Computed values

## (OF2)(SF6) (P1, no. 1)
BSE on r²SCAN results
linear dichroism of the O K edge: 24.20 Mb
depth of the O K edge's first peak under the conduction band by the Bethe-Salpeter equation: 9.2 eV

## (NO)(PF6) (nitrosonium hexafluorophosphate) (P1, no. 1)
BSE on r²SCAN results
linear dichroism of the O K edge: 15.51 Mb
depth of the O K edge's first peak under the conduction band by the Bethe-Salpeter equation: 8.0 eV